Computed values

Calculations on gaseous Mg(OH)(OEt) (name: ethoxo(hydroxo)magnesium) with G0W0@ωB97X-D3(BJ)//ωB97X-D3(BJ) yield an electron binding energy of occupied level 1, numbered downward from the highest with degenerate levels taken together of 9.8 eV.